| crystal | case | method | remark | net spin on all the C atoms [electrons] | net spin on all the F atoms [electrons] | net spin on all the Si atoms [electrons] |
|---|---|---|---|---|---|---|
| 3C-carborundum | F_C, 3C polytype, charge +2, spin 1/2, about C3v symmetry | PBEsol on HSE06 geometries | probably depends on the cell's size | 0.22 | 0.04 | 0.74 |